Computed values

- Si4Ge2CSn (Pm): PBEsol (remark: doubtful: the cell and its end members may not have kept one structure) mixing energy relative to Si4Ge3Sn and Si4C3Sn in the Pm structure 24.61 meV/atom